{"compound": "TiBr₄* on Si-terminated C54-TiSi₂(111)", "method": "detailed balance with unit sticking on r2SCAN+rVV10//rev-vdW-DF2", "remark": "the same calculation in rev-vdW-DF2 missed its lab check on binding energies; some starts fell apart, so it may be short-lived", "log10 k_des(200 °C) in s⁻¹": 7.2, "log10 k_des(300 °C) in s⁻¹": 8.9, "log10 k_des(400 °C) in s⁻¹": 10.0}
{"compound": "P substituting for one Ir atom at a depth of 0.6 Å in Si-terminated IrSi(011)", "system": "axes b < a < c, P relaxes off the site", "method": "r2SCAN+rVV10 on rescaled rev-vdW-DF2 geometries", "remark": "the same calculation in rev-vdW-DF2 missed its lab check on pure metals; reference state: a whole plane shifted sideways, so it may depend on the slab's size", "segregation energy ΔE_seg referenced to a like site 3.5 Å beneath the surface (negative values favour this site) [eV]": -1.15}
{"compound": "an NbOI2-type monolayer of NbOCl2", "system": "at +4% strain along the metal-oxygen chain axis with the other axis held, in a form with no polar shift, on the polar form's lattice", "method": "LDA", "remark": "not checked against measurements", "energy relative to the polar phase [meV per 8-atom cell]": 215.34}
{"compound": "gas-phase ion-pair formation e⁻ + MoO2Cl2(NMe3) → MoO2Cl(NMe3)⁺ + Cl⁻ + e⁻", "method": "ωB97M-V//ωB97X-D3(BJ)", "remark": "not checked against measurements", "thermochemical threshold at 0 K [eV]": 6.73}
{"compound": "InGaZnO₄ (amorphous, low density, 5.53 g/cm³)", "system": "Zn atom (bonded to 4 O at 1.91 to 2.03 Å), defect-free, quenched sample 8", "method": "r²SCAN", "remark": "such values missed their lab check; a learned potential made the glass", "C_Q (e²qQ/h) of ⁶⁷Zn [MHz]": -16.6, "quadrupolar asymmetry": 0.83}
{"compound": "amorphous 1:3:6 indium-gallium-zinc oxide", "system": "Zn atom (bonded to 4 O; 3.62 Å from the defect) at interstitial H (charge +1; as a hydroxyl; nearest metals Ga at 2.4 Å, Zn at 2.4 Å, Ga at 2.6 Å, In at 2.9 Å and Ga at 3.1 Å)", "method": "HSE06 on r2SCAN geometries", "remark": "such values missed their lab check; a learned potential made the glass", "C_Q (e²qQ/h) of ⁶⁷Zn [MHz]": 29.8}
{"compound": "bare TiN(100)", "system": "surface Ti atom (bonded to 5 N, and to N of the adsorbate; 0.1 Å below the adsorbate-free surface's top heavy atom) beside intact adsorbed HNMe2, coverage 0.86 per nm²", "method": "PBEsol ΔSCF on r2SCAN+rVV10 geometries", "remark": "its lab check passed, but had no case like this; its calibration, in a metal, may not carry over", "Ti 2p3/2 binding energy (referenced to the Fermi level, calibrated to one measured line) [eV]": 454.88}
{"compound": "HfO₂ (polar orthorhombic Pca2₁) doped with Ca on 3.12% of the cation sublattice and charge-balanced by vacancies on 1.56% of O sites", "system": "(001) film at +1% biaxial strain, one quasi-random Hf31CaO63 cell, single domain, axis 1 the long one and 3 along the polarization as counted from fluorite", "method": "LDA", "remark": "not checked against measurements", "e33 [C m⁻²]": -1.62, "e31 [C m⁻²]": -1.46, "e32 [C m⁻²]": -1.40, "e15 [C m⁻²]": -0.25, "e24 [C m⁻²]": 0.59}
{"compound": "Pbcn Hf₀.₅Zr₀.₅O₂ doped with W on 6.25% of cation sites, charge-compensated by vacancies on 3.12% of cation sites", "system": "stress-free, one quasi-random Zr15Hf14W2O64 cell", "method": "r2SCAN+rVV10", "remark": "not checked against measurements", "pseudocubic lattice parameter, shortest axis [angstrom]": 4.978, "intermediate-length cell edge in the pseudocubic setting [angstrom]": 5.153, "longest pseudocubic lattice parameter [angstrom]": 5.566}
{"compound": "pair of neutral Ge and Ru atoms in vacuum", "system": "lowest electronic state found, classical scattering by the repulsive part of the potential, Ru striking Ge at rest, by laboratory energy", "method": "scalar-relativistic r2SCAN", "remark": "not checked against measurements", "nuclear stopping cross section per target atom at a projectile energy of 239 eV [eV Å²]": 501, "nuclear stopping cross section per target atom at a projectile energy of 717 eV [eV Å²]": 957, "nuclear stopping cross section per target atom at a projectile energy of 2392 eV [eV Å²]": 1730, "nuclear stopping cross section per target atom at a projectile energy of 7175 eV [eV Å²]": 2800}
{"compound": "SrNiGe", "space_group": "Pnma", "system": "r2SCAN structure, axes b < a < c", "method": "PBEsol + Boltzmann transport with a constant mean free path", "remark": "not checked against measurements", "orbital MR (B ⊥ I, Bλ = 100 T nm, three-axis average) [%]": 0.91, "orbital MR (B ⊥ I, Bλ = 1000 T nm, three-axis average) [%]": 37, "orbital magnetoresistance with field parallel to current (average of three axes, B times mean free path = 100 T nm) [%]": 0.51, "orbital magnetoresistance with field parallel to current (average of three axes, B times mean free path = 1000 T nm) [%]": 19}
{"compound": "amorphous Al₂O₃ with 7.2 OH/nm²", "system": "bis(cyclopentadienyl)dihydridomolybdenum adsorbed on a full inhibitor layer of acetylacetone (enol) (bound by Hacac + OH* → C5H7O2* + H2O; 3.6 per nm²), less one molecule per cell,, 1.11 nm² cell", "method": "r2SCAN+rVV10", "remark": "one patch of a glass that a learned potential made; the slab has a lower form", "smallest adsorbate–inhibitor H–H separation [angstrom]": 2.16, "precursor Mo height above the top non-hydrogen atom of the undisturbed layer [angstrom]": 1.5, "Bader net charge of the adsorbate [e]": 0.02}
{"compound": "ZrSiO₄", "space_group": "No. 141", "system": "interstitial copper", "method": "r²SCAN", "remark": "the spin is unsure; a lower state may be missing", "no. of unpaired e⁻ (charge +3)": 2, "no. of unpaired e⁻ (charge +2)": 1, "no. of unpaired e⁻ (charge +1)": 0.0, "no. of unpaired e⁻ (charge 0)": 1, "no. of unpaired e⁻ (charge -1)": 0.0, "m_loc(Cu), q = +3, PAW-sphere projection [μB]": 0.89}
{"compound": "gas-phase reaction RuBr3 + SiH4 → RuHBr2 + SiH3Br", "method": "ωB97M(2)//PBE0-D3(BJ)", "remark": "not checked against measurements", "molar enthalpy of reaction, Δ_rH_m, at 298 K [kJ/mol]": -30.6}
{"compound": "bare Cu(111) slab", "system": "inhibitor layer of trimethoxy(phenyl)silane (bound by SiPh(OMe)3 → SiC9H13O3* + ½ H2), 1.48 nm² cell", "method": "r2SCAN+rVV10", "remark": "this method missed its lab check on layers' densities and losses; the full layer is unfavourable at 200 °C and 100 Pa; this layer may not form", "areal density at saturation (limit: no sites left, or further molecules bound more than 0.5 eV less strongly than the first) [molecules per nm²]": 2.0}
{"compound": "monolayer h-BN", "system": "etch step F2(g) → F (near the surface, with no covalent bond to it) + F (on 1 B) (F2 breaking its F-F bond), 1.35 nm² cell", "method": "RPBE//r2SCAN+rVV10", "remark": "not checked against measurements; a spin crossing wasn't calculated; a structure isn't fully relaxed", "reverse barrier height [eV]": 0.20}
{"compound": "hydroxylated α-cristobalite SiO₂(101) (single silanols, 4.9 OH/nm²)", "system": "Hf atom (in Cl2HHfO2; bonded to 2 O and 2 Cl, and to 2 O of the surface) of the adsorbed product of the step O-HfCl3* + H2O2 → O-HfCl2(OOH)* + HCl (earlier: HfCl4 binds at O-H and loses Cl as HCl), coverage 0.61 per nm²", "method": "r2SCAN+rVV10", "remark": "the product may have lower forms", "min. Hf-O bond distance [angstrom]": 2.04, "length of the longest hafnium–oxygen bond [angstrom]": 2.26, "min. Hf-Cl bond distance [angstrom]": 2.35, "length of the longest hafnium–chlorine bond [angstrom]": 2.41, "smallest r(Hf–O) to a substrate atom [angstrom]": 1.93, "longest Hf–O(surf) bond length [angstrom]": 2.32}
{"compound": "ScI* on Al/Sc-terminated Al₃Sc(111)", "method": "r2SCAN+rVV10//rev-vdW-DF2", "remark": "the same calculation in rev-vdW-DF2 missed its lab check", "energy of formation from Sc(s), HI(g) and H₂(g) [eV]": -2.54}
{"compound": "the gas-phase dissociation TaF5(NHMe2) → TaF5 + HNMe2", "method": "PBE0-D3(BJ)//ωB97X-D3(BJ)", "remark": "not checked against measurements", "BDE(0 K) [eV]": 1.44}
{"compound": "a free-standing (011) film of 2 cation layers cut from polar orthorhombic (Pmn21) HfO2", "system": "indexed on a 3.4 × 5.1 × 3.8 Å cell, bare, faces named by its polarization as cut", "method": "PBEsol on r2SCAN+rVV10 geometries", "remark": "not checked against measurements", "E(parent bulk) − E(monoclinic P21/c bulk) [meV per cation]": 115.1}
{"compound": "amorphous In-Ga-O with In:Ga = 2:1", "system": "O atom (bonded to 2 In and 2 Ga; to 3 In and 1 Ga without the defect; 2.69 Å from the defect) at interstitial H (charge +1; as a hydroxyl; nearest metals Ga at 2.3 Å, Ga at 2.5 Å, In at 2.7 Å, In at 3.1 Å and In at 3.3 Å)", "method": "r²SCAN", "remark": "such values missed their lab check; a learned potential made the glass; includes a lasting rearrangement of the glass", "C_Q (e²qQ/h) of ¹⁷O [MHz]": -1.76, "quadrupolar asymmetry": 0.65}
{"compound": "a-MoO₃ with 4.1 OH/nm² (Mo native oxide model)", "system": "reaction O-H* + MoO2Cl2 → O-MoOCl2(OH)*, 1.46 nm² cell", "method": "ωB97M-V//r2SCAN+rVV10", "remark": "r2SCAN+rVV10 missed its lab check on barriers; an approximate top, which may be no true saddle; one patch of a glass that a learned potential made", "activation energy from the adsorbed state [eV]": 0.74, "E_TS relative to the separated reactants [eV]": 0.06}
{"compound": "amorphous In-Zn-O with In:Zn = 1:5", "system": "O atom (of a hydroxyl; neighbours Zn at 2.06 Å (which has 4 O), Zn at 2.07 Å (4 O), Zn at 2.09 Å (4 O); H at 0.970 Å; 0.97 Å from the defect) at interstitial H (charge +1; as a hydroxyl; nearest metals Zn at 2.4 Å, Zn at 2.5 Å, Zn at 2.5 Å, Zn at 2.6 Å and Zn at 2.7 Å)", "method": "r²SCAN", "remark": "not checked against measurements; a learned potential made the glass; includes a lasting rearrangement of the glass; without the cell's charged background, about 0.2 eV higher per unit of positive charge; with the core hole its sign may differ", "initial-state O 1s core-level binding energy shift relative to the O average in the defect-free film [eV]": 1.33, "O 1s BE shift (initial state only, same atom, defective minus pristine) [eV]": 1.22}
{"compound": "Cr single atom on pristine 2D hexagonal bilayer SiO₂, free-standing", "system": "at the transition state for passing through", "method": "r2SCAN+rVV10", "structural deformation energy of the sheet [eV]": 0.11}
{"compound": "Ir", "space_group": "No. 225", "system": "free-standing (111) nanofilm (thickness 1.11 nm), 5 atomic layers, 300 K, current along [1-21]", "method": "PBEsol on rescaled r2SCAN geometries", "remark": "not checked against measurements", "width-normalized ballistic conductance [G₀/nm]": 25.5, "Sharvin conductance per unit area [×10¹⁵ S/m²]": 1.79, "ballistic conductance per unit area normalised by its bulk value": 0.882, "conductivity relative to bulk at the same constant relaxation time": 0.738}
{"compound": "4H-SiC", "space_group": "P63mc", "system": "P on Si's site next to interstitial O, 4H polytype, charge 0, spin 1/2, on the hexagonal site of Si, about Cs symmetry, nucleus: Si with 4 C at 1.88 to 1.90 Å, 2.71 Å from the atom with the most spin, mean of 2 alike", "method": "DD-PBE0 on HSE06 geometries", "remark": "this charge is never the stable one; the isotropic part lacks core polarization", "A_iso(²⁹Si) [MHz]": -30.6, "²⁹Si anisotropic HFCC A_aniso (A∥ = A_iso + 2A_aniso) [MHz]": -0.84}
{"compound": "Σ3 (111)[1-10] symmetric tilt grain boundary in fcc Rh", "system": "pulled along its normal at 0 K with the lateral lattice held, 12-site bicrystal 2.7 Å across at its narrowest with boundaries 13 Å apart, 450 eV cutoff", "method": "PBEsol", "remark": "not checked against measurements; usually a few % past an instability", "theoretical tensile strength (peak normal stress) [GPa]": 42.0}
{"compound": "CHCHCHC adsorbed on Si-terminated Mo3Si(110)", "method": "r2SCAN+rVV10//rev-vdW-DF2", "remark": "the same calculation in rev-vdW-DF2 missed its lab check", "formation energy relative to CH₄(g) and H₂(g) [eV]": 4.98}
{"compound": "slab model of the orthorhombic Pca21 ZrO₂ (011) surface (free-standing, 8 cation layers)", "system": "polar axis c, in-plane lattice relaxed, with areas as cut, bare, faces named by its polarization as cut", "method": "LDA on r2SCAN+rVV10 geometries", "remark": "not checked against measurements", "E(parent bulk) − E(monoclinic P21/c bulk) [meV per cation]": 40.1}
{"compound": "reaction of adsorbed SiI with adsorbed H to give adsorbed HI and adsorbed Si on the (100) surface of CoSi terminated by both Co and Si", "method": "RPBE//rev-vdW-DF2", "remark": "not checked against measurements", "surface reaction energy ΔE, each adsorbate in its own cell [eV]": 1.11}
{"compound": "face-centered cubic Pt", "system": "interstitial fluorine (Fᵢ) diffusion, path: the lowest for long-range travel", "method": "PBEsol", "diffusion energy barrier [eV]": 0.70}
{"compound": "amorphous Si3N4 with 4.3 NH2 and 4.3 NH per nm²", "system": "reaction N-H* + LaCp3 → N-La(C5H5)2* + CpH (LaCp3 = tris(cyclopentadienyl)lanthanum), 1.16 nm² cell, gas at 10 Pa", "method": "transition-state theory on HSE06-D3(BJ)//r2SCAN+rVV10", "remark": "not checked against measurements; its edge-sharing tetrahedra may be unusually reactive; one patch of a glass that a learned potential made; the slab has a lower form", "E_a,des of the gaseous product at 250 °C (Arrhenius) [eV]": 0.43, "base-10 logarithm of the product desorption rate constant in s⁻¹ at 250 °C": 12.3}